Computed values

Formula, Theory, Remark, Result
"InP(110) on top of InGaAs2(100) [zincblende (110)], fit 3", r2SCAN+rVV10 with dielectric-dependent hybrid r2SCAN band edges, this method missed its lab check, valence band offset E_v(InP) − E_v(InGaAs2) -0.53 eV; conduction band offset E_c(InP) − E_c(InGaAs2) 0.42 eV
"interface of Mg0.8125Hg0.1875S with GaAs, (110) orientation, at the in-plane lattice constant of GaAs", HSE06 + spin-orbit coupling, this method failed a lab check: barrier for electrons, conduction band offset E_c(GaAs) − E_c(Mg0.8125Hg0.1875S) 0.014 eV